Simulation summary

compound, space group, system, theory, remark, result
gas-phase dissociative ionization e⁻ + SbMe2(OSiMe3) → SbMe(OSiMe3)⁺ + CH3 + 2 e⁻, -, -, ωB97M-V//ωB97X-D3(BJ), not checked against measurements, thermochemical threshold energy at 0 K 9.60 eV
gas-phase reaction Pt(CH₃)₂(cod) + SiH₂I₂ → Pt(CH₃)I(cod) + SiH₂ICH₃, -, "cod: 1,5-cyclooctadiene", ωB97X-D3(BJ), -, reaction entropy at 298 K and 1 bar 6.9 J/(mol K); zero-point contribution to the reaction enthalpy 2.0 kJ/mol
CH₃CH₂I on F/Mo(110) at an F precoverage of 10.7 atoms/nm², -, lateral cell area: 1.12 nm², RPBE//rev-vdW-DF2, the same calculation in rev-vdW-DF2 missed its lab check on clean surfaces; the layer has a lower arrangement that the search missed, adsorption energy (negative if bound) -0.06 eV; change in adsorption energy from the clean surface (positive if weaker) 0.50 eV
α-cristobalite SiO2(101) with 4.9 single silanols per nm², -, "O atom (in HMnO; bonded to H and Mn; accepting an H bond from O) of the adsorbed product of the step O-Mn(EtCp)* + H2O → O-Mn(OH)* + EtCpH (earlier: Mn(EtCp)2 binds at O-H and loses EtCp as EtCpH), coverage 0.61 per nm²", r2SCAN ΔSCF on r2SCAN+rVV10 geometries, not checked against measurements; the product may have lower forms, core-level O 1s binding-energy shift (relative to O bonded to 2 H in gaseous H2O) -2.32 eV; initial-state part of the O 1s shift (relative to O bonded to 2 H in gaseous H2O) 0.10 eV; final-state (screening) part of the O 1s shift (relative to O bonded to 2 H in gaseous H2O) -2.42 eV
hydroxylated (111) surface of bixbyite-type Y₂O₃ with a bridging OH coverage of 3.1 nm⁻², -, "Mo atom (in ClMoO2; bonded to 2 O and Cl, and to 2 O of the surface) of reacted MoO2Cl2 (split into ClMoO2 (on O and Y) and Cl (on Y)), areal coverage of 0.52 per square nanometer", PBEsol ΔSCF on r2SCAN+rVV10 geometries, "its lab check passed, but had no case like this; its calibration, in a metal, may not carry over; other products may be lower; less sure, as electrons probably drifted into a level that the hole pulls down; functionals disagree widely; less sure for a transition metal in a compound", "core-level Mo 3d5/2 binding energy (from the vacuum level of the adsorbate-free surface, calibrated to one measured line) 235.57 eV"
clean tungsten (110) surface, -, "reaction NMe2* → NMe* + CH3* (ligand's decomposition on a metal; following HNMe2 → NMe2* + H), lateral cell area of 1.13 nm²", r2SCAN+rVV10, not checked against measurements, "reaction energy -1.62 eV; reaction energy (to the product, at the best site found) -1.74 eV"
Mg at the Σ9 (114)[1-10] symmetric tilt grain boundary in fcc Ir, -, 0.8 solute atoms per nm², PBEsol, the same calculation in r2SCAN missed its lab check; a lower structure may exist, segregation energy from its most stable site in bulk Ir (negative if bound) (most stable site) -0.79 eV
β-Ga₂O₃, "C2/m, #12", "Mg–N defect pair (Mg_Ga–N_O), charge +3, spin 1/2, on the O site with 3 Ga at a mean 1.91 Å and the Ga site with 6 O at a mean 2.00 Å, about C1 symmetry, nucleus: N with 2 O at 1.34 Å and 1 Ga at 2.17 Å, part of the defect and with the most spin", HSE06, -, net p spin on the atom (in its PAW sphere) 0.457 electrons
4H-SiC, -, "Si–Si defect pair (Si_C–Si_C), 4H polytype, charge +1, Cs symmetry, local vibrational mode: the 3rd highest of 3, in a phonon gap", r2SCAN, -, "share of the mode's kinetic energy (on a nearby Si, the highest in share of 3 such) 0.24; share of the mode's kinetic energy (on the defect's Si) 0.18; share of the mode's kinetic energy (on a nearby Si, the 2nd highest in share of 3 such) 0.10; share of the mode's kinetic energy (on a nearby Si, the 3rd highest in share of 3 such) 0.07; share of the mode's kinetic energy (on a Si 2.17 Å from the defect's Si) 0.07; share of the mode's kinetic energy (on a Si 2.16 Å from the defect's Si, the higher in share of 2 such) 0.06"
AlN, -, "Ti–H defect pair (Ti_Al–Hᵢ), overall spin moment 1 μB when the defect charge is +1, 0 μB when it is 0, metastable arrangement when it is +1", DD-r2SCAN, one charge is never the lowest (negative U); such values missed their lab check, "relaxation energy (charge +1, from the geometry of charge 0) 1.03 eV; Huang Rhys factor (charge +1, from the geometry of charge 0) 15; effective phonon energy (charge +1, along the +1/0 configuration coordinate) 65 meV; relaxation energy (charge 0, from the geometry of charge +1) 1.35 eV; Huang Rhys factor (charge 0, from the geometry of charge +1) 17; effective phonon energy (charge 0, along the +1/0 configuration coordinate) 77 meV"
B-Nb₂O₅, -, "Au interstitial, at the chemical-potential limit giving the lowest formation energy, Δμ(Au) = 0 eV (elemental reference)", r2SCAN with HSE06 band edges, a lower state may be missing; not checked against measurements, formation energy with Fermi level at valence band top (charge +3) -3.40 eV; formation energy with Fermi level at valence band top (charge +2) -1.19 eV; formation energy with Fermi level at valence band top (charge +1) 0.30 eV; formation energy with Fermi level in mid gap 2.34 eV
ZrSi2, Cmcm, "C49 structure, axes c < a < b, in shear on (010) along [100], other stresses relaxed", PBEsol, the same calculation in r2SCAN missed its lab check, ideal shear strength (first peak of the true stress) 15.8 GPa
otherwise H-covered Si(001)-2×1, -, "band of the antisymmetric Ge-H stretch of GeH3 bonded to Si (mixed with the antisymmetric Ge-H stretch of GeH3 bonded to Ge; 2 modes per cell) at the reacting site after the step Ge2H6(g) → GeH3* + GeH3* (at the two atoms of one dimer (bare Si and bare Ge)), 2.4 nm² cell", PBEsol, not checked against measurements; the product may have lower forms, "infrared intensity (per cell, field normal to the surface) 3.0 km/mol"
Al₈SbAs₇, "F4̄3m, #216", "O-for-As substitution, ordered alloy, 24g Wyckoff site, 4-fold Al coordination, average bond length 2.47 Å", DD-RSH-CAM, this method missed its lab check, highest stable charge 1 e; lowest stable charge -1 e
polar orthorhombic (Pca21) ZrO2 with uncompensated vacancies on 1.56% of the O sites, -, "(111) film at +2% biaxial strain, Zr32O63 cell, uniform polarization reversal through the tetragonal structure", r2SCAN+rVV10, this method missed its lab check; real films switch at far lower fields, intrinsic coercive field from the path's steepest slope (forward) 7.9 MV/cm; intrinsic coercive field from the path's steepest slope (backward) 7.9 MV/cm
"AbC/CbA-stacked HfSSe over ZrS₂ (Se, Hf and S planes from the bottom up)", -, "atomic planes listed from the bottom, A/B/C for anions, layers strained to share one in-plane unit cell", HSE06-D3(BJ) on r2SCAN+rVV10 geometries, not checked against measurements, electrostatic potential step (vacuum above minus below) 75.3 mV
AlGaSb₂, "P4̄m2, #115", "Mn-for-Ga substitution, chemically ordered alloy, elemental reservoirs (Δμ_i = 0 for all species)", HSE06, a hybrid suits this metal reservoir poorly; not checked against measurements, formation energy with Fermi level in mid gap -0.06 eV; most stable charge with Fermi level in mid gap -1 e; formation energy with Fermi level at valence band top (charge 0) 0.37 eV; formation energy with Fermi level at valence band top (charge -1) 0.48 eV
V2N, P-31m, "Au migration by the vacancy mechanism, on V's site, paired with a vacancy of V", optB86b-vdW on r2SCAN geometries, not checked against measurements; activation energies built on it missed their lab check, migration barrier (within the (001) plane) 3.17 eV; upper bound on the migration barrier (in all three dimensions) 3.22 eV; top of the highest hop in which the guest moves (above the lowest guest-vacancy pair) 3.17 eV
[Ce(C₇H₄O₃)(H₂O)₆]+ in water, -, "square antiprismatic, doublet, ligand bound by 1 carboxyl O and 1 phenolic O; ligand, in any protonation state: salicylate", B3LYP-D4/C-PCM with no outer waters, -, O-H bond length of the most positive H 0.970 Å; zero-point energy 620.4 kJ/mol; coordination number of Ce 8
Y-for-Hf substitution in the TiN(001)/a-HfO₂/TiN(001) stack, -, "distance to the outermost electrode plane 2.4 Å, interface 1, neighbours: 1 N, 5 O, sheet density 8.6×10¹³ cm⁻²", LAK, one site in one model; another form of the defect shifts it differently; only its sign was checked against measurements, shift of the electron barrier (positive if the effective work function rises) 0.34 eV
antiferrodistortive TiSrO₃, -, "W-for-Ti substitution, charge +1, spin 1/2, about C1 symmetry, nucleus: Ti with 6 O at 1.88 to 2.02 Å, 3.92 Å from the atom with the most spin", HSE06, "hardly checked against measurements for such a metal; some of the distortion may be the host's own; the orbital term is left out, and may be large", axial ⁴⁷Ti hyperfine coupling b (A∥ = a + 2b) 1.40 MHz
single Cd atom on free-standing graphene with a six-atom vacancy (one ring removed) whose 6 edge atoms are each terminated by one F, -, -, HSE06+rVV10 on r2SCAN+rVV10 geometries, not checked against measurements, barrier to pass through the sheet from where it lands 3.08 eV
reaction SiH₃Cl* → SiH₂Cl* + H* on Si-terminated PtSi(011) (axes b < a < c) precovered with 15.8 Si per nm², -, lateral cell area: 1.58 nm², harmonic transition-state theory on rev-vdW-DF2, this method missed its lab check on clean surfaces' barriers; the surface itself rearranges; the layer rearranges into a lower form than its reference; an adsorbed state may be short-lived; the search may have missed a lower arrangement of the layer, "log10 of the backward rate constant in s⁻¹ (300 °C, per site at unit coverages) -2.7"
wurtzite GaN, P63mc, "In on Ga's site next to interstitial F, charge -1, atom: F with 5 Ga at 2.00 to 2.59 Å, 6 N at 2.32 to 2.46 Å and 1 In at 2.48 Å, part of the defect", r2SCAN, -, Bader charge of F (ground state) -0.85 e
the third transition state in the aqueous cleavage of the Hf-O bond of Hf(OH)3-OSi(OH)3 (a cluster model of a silicate of Hf) by HCl, -, "3 further explicit waters, etchant at 1 mol/L, its parts already together, a path on which the metal first binds the new group; at this point: Hf-O breaks", B3LYP-D4/C-PCM, -, Hf-O distance (bond to the leaving group) 2.808 Å; magnitude of the imaginary frequency 58 cm-1
W_3 on clean monoclinic WO₃(001), -, "most favorable adsorption geometry found, cluster unreacted with the surface", PBEsol, "the same calculation in r2SCAN+rVV10 missed its lab check; may include a change of the surface itself; an atom lies within the surface; rests on an intact structure that is metastable against reacting with the surface; the flat form may be barely stable, or a saddle; the flat form isn't level", energy per atom relative to the bulk metal 2.06 eV; binding energy per atom against free atoms (positive if bound) 7.09 eV
AbA BcB-stacked Janus bilayer WSSe (Se-W-S/S-W-Se), -, "+2% in-plane biaxial strain, sites labeled bottom to top, uppercase for anions and lowercase for cations", rev-vdW-DF2, not checked against measurements, electrostatic potential step (vacuum above minus below) -78.5 mV; interlayer shear mode of rigid layers 16.9 cm-1; interlayer breathing mode of rigid layers 28.5 cm-1; splitting of the top two valence bands at K 84 meV; mean electrostatic potential at the upper layer's atoms minus the lower's -78.3 mV
gas-phase formation of NbBr₄I and SiH₂BrI from NbBr₅ and SiH₂I₂ via ligand exchange, -, -, ωB97X-D3(BJ), -, reaction entropy at 298 K and 1 bar 13.7 J/(mol K); zero-point contribution to the reaction enthalpy 0.4 kJ/mol
interstitial hydrogen near the interface between Si₂N₂O and Si(001), -, "d = 8.4 Å into Si from interface 1, 2-fold Si coordination for q = +1, 1-fold for q = -1", HSE06, one site in one model; a metastable level; this method missed its lab check, vertical level above valence band of Si (charge 0 to +1) 0.90 eV; relaxation energy after the vertical transition (charge 0 to +1) 0.07 eV; mass-weighted displacement ΔQ between the charge states (+1/0) 0.9 amu^½ Å
P substituting Si at the coincidence heterointerface of B20-structure CoSi(001) with O-terminated α-quartz SiO₂(0001), -, "one solute per 1.54 nm² of interface, lattice-matched at 8:7 surface cells with a 0° twist, mismatch strain of 2.9% and 1.8% taken up by SiO₂", RPBE, "not checked against measurements; an idealized interface, with no sites tried inside the SiO2; the partner has distorted; the host has moments that may be an artifact; the interface was relaxed in a higher electronic state", segregation energy from a substitutional site in bulk CoSi (negative if bound) (most stable site) -0.63 eV
"α-Al₂O₃(0001), hydroxylated, 15.3 bridging OH groups/nm²", -, "reaction O-H* + MoF6 → O-MoF5* + HF (first ligand exchange), lateral cell area of 1.37 nm²", rev-vdW-DF2//r2SCAN+rVV10, r2SCAN+rVV10 missed its lab check on barriers, reverse barrier (largest rise from a minimum to a saddle) 0.81 eV
ZrSiO4, I41/amd, "N on O's site, charge +3, spin 1, about C1 symmetry, nucleus: O with 1 N at 1.29 Å, 1 Si at 1.77 Å and 1 Zr at 2.71 Å, 1.29 Å from the atom with the most spin", HSE06, "this charge is never the stable one; a lower, rearranged state exists", principal ¹⁷O hyperfine value (smallest in size) 9.71 MHz; principal ¹⁷O hyperfine value (middle in size) -21.4 MHz; principal ¹⁷O hyperfine value (largest in size) -42.3 MHz; core-polarization part of the isotropic ¹⁷O hyperfine coupling 21.1 MHz